Calculated properties

Calculations on AgVO3 (R-3) with r2SCAN yield a lattice parameter a of 5.030 angstrom, a length of lattice vector c of 16.25 angstrom, a mass density of 5.787 g cm⁻³ and a mean distance to the closest neighbouring atom of 1.870 angstrom. As measured, AgVO3 (orthorhombic) has a density of 5200 kg/m³, or 5.2 g/cm³.
With r2SCAN, we obtain for trigonal NaPdAu3C6N6 (P312) (under 12 GPa pressure) a lattice parameter a of 5.590 angstrom, a length of lattice vector c of 8.317 angstrom, a mass density of 6.466 g cm⁻³, a mean distance to the closest neighbouring atom of 1.428 angstrom, a shortest Pd nearest-neighbour distance of 2.108 angstrom and a d_max from Pd to its first coordination shell of 2.108 angstrom.
Calculations on orthorhombic strontium zirconium selenide (Pnma) (uniaxial [001] strain of +0.5%) with r2SCAN yield a lattice parameter a of 9.007 angstrom, a lattice constant b of 3.989 angstrom, a length of lattice vector c of 14.65 angstrom, a mass density of 5.248 g cm⁻³, a mean distance to the closest neighbouring atom of 2.760 angstrom and a shortest Sr nearest-neighbour distance of 3.195 angstrom.
With r2SCAN, we obtain for tetragonal BaCuTe2 (P4/nmm) a lattice parameter a of 4.910 angstrom, a length of lattice vector c of 10.31 angstrom, a mass density of 6.092 g cm⁻³, a mean distance to the closest neighbouring atom of 2.837 angstrom, a shortest Cu nearest-neighbour distance of 2.551 angstrom and a d_max from Cu to its first coordination shell of 2.717 angstrom.